[scalar-relativistic PBE0] an isolated pair of neutral Cd and Ta atoms, lowest electronic state found, relative to the separate atoms (remark: not checked against measurements; lacks spin-orbit coupling, which matters here): V(r = 1.8 Å) = 9.670 eV, V(r = 2 Å) = 4.288 eV, V(r = 2.2 Å) = 1.702 eV, V(r = 2.4 Å) = 0.504 eV, V(r = 2.6 Å) = -0.040 eV, V(r = 2.8 Å) = -0.262 eV
[scalar-relativistic MP2] pair of neutral Ar and Tl atoms in vacuum, lowest electronic state found, relative to the separate atoms (remark: not checked against measurements; lacks spin-orbit coupling, which matters here): V(r = 1.6 Å) = 18.66 eV, V(r = 1.8 Å) = 9.322 eV, V(r = 2 Å) = 4.692 eV, V(r = 2.2 Å) = 2.346 eV, V(r = 2.4 Å) = 1.142 eV, V(r = 2.6 Å) = 0.525 eV
[scalar-relativistic Hartree-Fock] pair of neutral F and Cs atoms in vacuum, lowest electronic state found, relative to the separate atoms (remark: not checked against measurements): V(r = 0.5 Å) = 965.7 eV, V(r = 0.6 Å) = 559.7 eV, V(r = 0.7 Å) = 347.1 eV, V(r = 0.8 Å) = 218.2 eV, V(r = 0.9 Å) = 133.5 eV, V(r = 1 Å) = 80.81 eV
[scalar-relativistic LDA] pair of neutral Si and Pb atoms in vacuum, lowest electronic state found, relative to the separate atoms (remark: not checked against measurements; lacks spin-orbit coupling, which matters here): V(r = 1.6 Å) = 7.988 eV, V(r = 1.8 Å) = 1.309 eV, V(r = 2 Å) = -1.506 eV, V(r = 2.2 Å) = -2.867 eV